BLYP gives the (0 0 1) face of orthorhombic CuZrLa [No. 63] (thickness t = 9.9 Å) (remark: doubtful: it includes the strain energy of another functional's geometry) a surface energy of 0.97 J/m2.

r²SCAN gives the (1 0 0) face of tetragonal PdSrP [No. 109] (thickness t = 6.3 Å) a surface energy of 1.15 J/m2.